Computed values

DFT-HSE06 predicts that amorphous As23Te40Se37 (remark: a learned potential made the glass) has a calculated gap without tail states of 1.60 eV.
r2SCAN+rVV10 predicts that a-Si0.61Al0.39O1.805 (remark: a learned potential made the glass) has a density of 2.390 g/cm³, a Young's modulus of 77.9 GPa, a mean coordination of the cations of 4.06, a mean bond length of 1.681 Å and a formation energy of -3.00 eV/atom.
DFT-r2SCAN gives a-Al0.84Zr0.16O1.58 (remark: a learned potential made the glass) a static dielectric constant of 10.3.
r2SCAN with HSE06's shift gives a-In0.92Hf0.08O1.54 (remark: a learned potential made the glass) a refractive index at 633 nm of 2.132.
r2SCAN with HSE06's shift gives a-As41Ge28Se31 (remark: a learned potential made the glass; this method failed a lab check: Tauc gap, between like materials) a calculated Tauc gap of 0.988 eV.
r2SCAN with HSE06's shift predicts that a-Hf0.37La0.31Al0.25Si0.07O1.72 (remark: a learned potential made the glass) has a calculated Tauc gap of 5.82 eV and a refractive index at 633 nm of 1.931.
DFT-r2SCAN predicts that amorphous Zr68Si16Ta10Y6 oxide (remark: a learned potential made the glass) has a static dielectric constant of 18.5.
r2SCAN with HSE06's shift gives a-Sn0.44In0.21Al0.2Ga0.15O1.72 (remark: a learned potential made the glass) a refractive index at 633 nm of 1.997.
r2SCAN with HSE06's shift predicts that a-In0.78Al0.13Si0.09O1.545 (remark: a learned potential made the glass) has a refractive index at 633 nm of 2.003.
DFT-r2SCAN predicts that a-SiOxNy (N/(N+O) = 0.27) (remark: a learned potential made the glass) has a formation energy of -2.307 eV/atom.
r2SCAN with HSE06's shift predicts that a-Ga0.3In0.26Zn0.25Sn0.19O1.47 (remark: a learned potential made the glass) has a refractive index at 633 nm of 2.022.
r2SCAN with HSE06's shift gives amorphous Sn77Ga23 oxide (remark: a learned potential made the glass) a refractive index at 633 nm of 2.067.
DFT-r2SCAN gives amorphous Fe71B22C7 (remark: a learned potential made the glass) a density of 7.165 g/cm³, a mean coordination of 11.7, a mean bond length of 2.415 Å and a formation energy of 0.0698 eV/atom.
r2SCAN with HSE06's shift predicts that a-SiOxNy (N/(N+O) = 0.5) (remark: a learned potential made the glass) has a calculated Tauc gap of 5.05 eV and a refractive index at 633 nm of 1.756.
r2SCAN with HSE06's shift gives a-Al0.5Sr0.5O1.25 (remark: a learned potential made the glass) a calculated Tauc gap of 4.79 eV and a refractive index at 633 nm of 1.712.
DFT-r2SCAN predicts that amorphous Si55P23La12Ca10 oxide (remark: a learned potential made the glass) has a static dielectric constant of 6.76.
r2SCAN+rVV10 gives a-Zr0.57Hf0.27Ti0.16O2 (remark: a learned potential made the glass) a density of 6.275 g/cm³, a Young's modulus of 141 GPa, a mean coordination of the cations of 6.29, a mean bond length of 2.095 Å and a formation energy of -3.62 eV/atom.
DFT-r2SCAN predicts that a-Si0.83Zr0.09Al0.08O1.96 (remark: a learned potential made the glass) has a static dielectric constant of 4.32.
r2SCAN with HSE06's shift predicts that a-In0.56Al0.24Zn0.2O1.4 (remark: a learned potential made the glass) has a refractive index at 633 nm of 1.997.
r2SCAN+rVV10 predicts that amorphous Ag21Se54S25 (remark: a learned potential made the glass) has a density of 4.943 g/cm³, a Young's modulus of 24.9 GPa, a mean coordination of 3.18, a mean bond length of 2.515 Å and a formation energy of 0.0722 eV/atom.
r2SCAN with HSE06's shift gives a-Hf0.42Si0.34Al0.24O1.88 (remark: a learned potential made the glass) a calculated Tauc gap of 6.02 eV and a refractive index at 633 nm of 1.775.
DFT-r2SCAN predicts that amorphous Co59Zr20Fe15B6 (remark: a learned potential made the glass) has a density of 7.938 g/cm³, a mean coordination of 12.1, a mean bond length of 2.627 Å and a formation energy of -0.0410 eV/atom.
DFT-r2SCAN predicts that Al23B15Mo22W40 amorphous alloy (remark: a learned potential made the glass) has a density of 11.84 g/cm³, a mean coordination of 12.1, a mean bond length of 2.740 Å and a formation energy of 0.0929 eV/atom.
r2SCAN+rVV10 predicts that a-In0.88Mg0.12O1.44 (remark: a learned potential made the glass) has a density of 6.601 g/cm³, a Young's modulus of 116 GPa, a mean coordination of the cations of 5.54, a mean bond length of 2.151 Å and a formation energy of -1.89 eV/atom.